DFT results

DFT-r2SCAN predicts that the orthorhombic K₂HgCl₄·H₂O (010) surface (Pbam, No. 55) (top layer KCl₂, then K) has a change in distance of the outermost Cl atoms from the slab midplane on relaxation of -0.03 angstrom and a change in distance of the outermost K atoms from the slab midplane on relaxation of -0.26 angstrom.
r2SCAN+rVV10 gives the tetragonal strontium manganese antimonide SrMnSb₂ (100) surface (P4/nmm, No. 129) (top layer SrMnSb₂, then SrMnSb₂) a change in distance of the outermost Sr atoms from the slab midplane on relaxation of -0.09 angstrom, a change in distance of the outermost Mn atoms from the slab midplane on relaxation of -0.38 angstrom and a change in distance of the outermost Sb atoms from the slab midplane on relaxation of 0.09 angstrom.
DFT-r2SCAN gives the CuAu-ordered Ga₀.₅Al₀.₅N (001) surface (P4̄m2, No. 115) (top layer half a plane of Ga, then N) a change in distance of the outermost Ga atoms from the slab midplane on relaxation of -0.51 angstrom.
DFT-r2SCAN predicts that the hexagonal yttrium rhodium silicide Y₂RhSi₃ (101̄0) surface (P6₃/mmc, No. 194) (top layer half a plane of Y, then Y) has a change in distance of the outermost Y atoms from the slab midplane on relaxation of -0.25 angstrom.
DFT-r2SCAN gives the (010) surface of Y2Al3Si2 (C2/m) (ending in Y2Al3Si2 over Y2Al3Si2) a change in distance of the outermost Y atoms from the slab midplane on relaxation of 0.03 angstrom, a change in distance of the outermost Al atoms from the slab midplane on relaxation of -0.02 angstrom and a change in distance of the outermost Si atoms from the slab midplane on relaxation of 0.14 angstrom.
r2SCAN+rVV10 gives the monoclinic SrTeO₃·H₂O (100) surface (P2₁/c, No. 14) (top layer H, then O) a change in distance of the outermost H atoms from the slab midplane on relaxation of -0.88 angstrom.
DFT-r2SCAN gives the orthorhombic palladium boride Pd₂B (100) surface (Pnnm, No. 58) (top layer half a plane of Pd, then B, 2 Pd and B) a change in distance of the outermost Pd atoms from the slab midplane on relaxation of -0.21 angstrom.
r2SCAN+rVV10 gives the orthorhombic TbCsSiS₄ (001) surface (P2₁2₁2₁, No. 19) (top layer Cs, then S) a change in distance of the outermost Cs atoms from the slab midplane on relaxation of -0.18 angstrom.
DFT-r2SCAN predicts that the orthorhombic titanium telluride Ti₅Te (110) surface (Cmmm, No. 65) (top layer half a plane of Te, then Ti) has a change in distance of the outermost Te atoms from the slab midplane on relaxation of -0.04 angstrom.
DFT-r2SCAN predicts that the orthorhombic silver chromium tin sulfide AgCrSnS₄ (110) surface (Imma, No. 74) (top layer half a plane of Ag, then S) has a change in distance of the outermost Ag atoms from the slab midplane on relaxation of -0.93 angstrom.
r2SCAN+rVV10 gives the rhombohedral potassium mercury arsenide K₄HgAs₂ (101̄1) surface (R3̄m, No. 166) (top layer K, then K and As) a change in distance of the outermost K atoms from the slab midplane on relaxation of -0.05 angstrom.
DFT-r2SCAN gives the orthorhombic scandium arsenate (112) surface (Cmcm, No. 63) (top layer O, then O) a change in distance of the outermost O atoms from the slab midplane on relaxation of -0.44 angstrom.
DFT-r2SCAN gives the (101) surface plane of tetragonal Sc₂RuIn intermetallic (P4/mmm, No. 123) (top layer half a plane of Ru, then Sc) a change in distance of the outermost Ru atoms from the slab midplane on relaxation of -0.43 angstrom.
r2SCAN+U predicts that the monoclinic Ni₂Ag₂TeO₆ (001) surface (C2/m, No. 12) (top layer half a plane of Ag, then 3 O) has a change in distance of the outermost Ag atoms from the slab midplane on relaxation of -0.29 angstrom.
r2SCAN+rVV10 gives the (111) surface of Ba2LaInSe4 (P2/m) (ending in Se over Ba2LaInSe2) a change in distance of the outermost Se atoms from the slab midplane on relaxation of -0.24 angstrom.
DFT-r2SCAN predicts that the (0001) surface plane of rhombohedral Y₂Co₃Ni intermetallic (R3̄m, No. 166) (top layer half a plane of Ni, then Y) has a change in distance of the outermost Ni atoms from the slab midplane on relaxation of -0.34 angstrom.
r2SCAN+rVV10 predicts that the tetragonal cesium tetrachloroplatinate (111) surface (P4/mmm, No. 123) (top layer Cl, then Cs₂PtCl₂) has a change in distance of the outermost Cl atoms from the slab midplane on relaxation of -0.08 angstrom.
r2SCAN+U predicts that the (10-1) surface of Ca2ScMoO6 (P21/c) (ending in O over O and O) has a change in distance of the outermost O atoms from the slab midplane on relaxation of -0.28 angstrom.
DFT-r2SCAN gives the (201) surface of V3B2 (P4/mbm) (ending in B over V) a change in distance of the outermost B atoms from the slab midplane on relaxation of -0.07 angstrom.
DFT-r2SCAN predicts that the (0001) surface plane of trigonal Sr₃Mg₂In intermetallic (P3̄m1, No. 164) (top layer half a plane of Mg, then Sr and Mg) has a change in distance of the outermost Mg atoms from the slab midplane on relaxation of -0.51 angstrom.
DFT-r2SCAN predicts that the (110) surface plane of tetragonal W₂Ga₅ intermetallic (P4/mbm, No. 127) (top layer 2 Ga (out of WGa₂), then W (out of WGa₂) and 2 Ga) has a change in distance of the outermost Ga atoms from the slab midplane on relaxation of 0.05 angstrom.
r2SCAN+rVV10 predicts that the monoclinic SmRb₃P₂S₈ (001) surface (P2₁, No. 4) (top layer Rb, then S) has a change in distance of the outermost Rb atoms from the slab midplane on relaxation of -0.28 angstrom.
DFT-r2SCAN predicts that the trigonal strontium bismuth oxide SrBi₂O₆ (0001) surface (P3̄1m, No. 162) (top layer half a plane of Sr, then 3 O) has a change in distance of the outermost Sr atoms from the slab midplane on relaxation of -0.52 angstrom.
DFT-r2SCAN gives the monoclinic yttrium metaphosphate (100) surface (P2₁/m, No. 11) (top layer O, then 5 O) a change in distance of the outermost O atoms from the slab midplane on relaxation of -0.10 angstrom.